Task: estimate the r2SCAN result for a neutral germanium vacancy (VGe) in SnGeSi<sub>6</sub> [R3m, no. 160] (32 atoms per supercell).
Answer: calculated highest occupied to lowest unoccupied eigenvalue gap 0.000 eV

Task: estimate the PBEsol result for a fluorine substitutional on carbon (FC) (site 1 of 2) in HfZr<sub>4</sub>C<sub>2</sub>N<sub>3</sub> [Cm, no. 8] (site fraction 1/6).
Answer: substitution energy E<sub>sub</sub> -2.80 eV